First-principles data

Crystal	Symmetry	Method	Surface formation energy [J m⁻²]
MnCo2Ga4(100) surface	P4/mmm, no. 123	r2SCAN	1.48
Sr2Cu6As5(105) surface	I4/mmm, no. 139	r2SCAN	0.54